1. K2CoI3Br2 (P-4, no. 81): r2SCAN+U energy of formation -1.07 eV per atom
2. Rb2NaBF6 (Fm-3m, no. 225): r2SCAN0 energy of formation -2.87 eV per atom